Computed values

rev-vdW-DF2 predicts that SnGeSeTe in Pm, No. 6 (at 0.5 GPa) has a calculated band gap of 0.18 eV.
PET-OMAD-S (machine-learned potential) predicts that Tl₃Br₂I in P6̄m2, No. 187 has a volume of 36.9 Å³/atom.
DFT (PBE) predicts that SnWO5 in Pmn21 (-3% uniaxial strain along [100]) has a lattice constant a of 3.702 Å, a lattice constant b of 3.898 Å, a lattice constant c of 13.92 Å, a density of 6.323 g/cm³, a mean distance to the nearest neighbour of 1.893 Å and a shortest distance from Sn to its first shell of neighbours of 1.963 Å.
DFT (PBEsol) gives layered LiCoO2 in R-3m (-0.5% biaxial strain in the (11-20) plane) a lowest optical phonon at the zone centre (negative if imaginary) of 249.7 cm⁻¹.